hexagonal molybdenum mononitride (MoN) in P6$_3$/mmc, no. 194 by GGA-PBE → density of states within about 0.4 eV of the Fermi energy 0.439 states/eV per atom